Calculated properties

amorphous SiO2 with 4.1 OH per nm², band of the antisymmetric deformation of CH3 bonded to O (4 modes per cell) at the reacting site after the step O-H* + O-Hf(OMe)3* → (O)2Hf(OMe)2* + MeOH (earlier: Hf(OMe)4 monomer binds at O-H and loses OMe as MeOH), 1.5 nm² cell
functional: rev-vdW-DF2
remark: such values missed their lab check in r2SCAN+rVV10; one small patch, and a learned potential made the glass; the product may have lower forms
harmonic band position averaged over modes with intensities as weights: 1444 cm^-1

Si(001)-(2×1):H surface (termination intact outside the sites involved), band of the Si-Cl stretch of Cl bonded to Si (one mode per cell) at the reacting site before the step Cl* + H* → HCl(g) (with both atoms from the first of two neighbouring top atoms that aren't dimerised (SiH-Cl and SiH-H); each site atom also has an outer H), 2.4 nm² cell
functional: r2SCAN+rVV10
vibrational frequency in the harmonic approximation: 533 cm^-1
harmonic wavenumber after deuteration (H → D): 525 cm^-1

hydroxylated monoclinic HfO2(-111), with 2.3 terminal OH and 2.3 bridging OH per nm², band of the bend of OH bonded to two Hf (the 2nd highest in wavenumber of 6 such; one mode per cell) at the reacting site after the step O-H* + TaCl5 → O-TaCl4* + HCl, 1.3 nm² cell
functional: r2SCAN+rVV10
remark: such values missed their lab check in r2SCAN+rVV10; the product may have lower forms
vibrational frequency in the harmonic approximation: 1021 cm^-1
harmonic wavenumber after deuteration (H → D): 748 cm^-1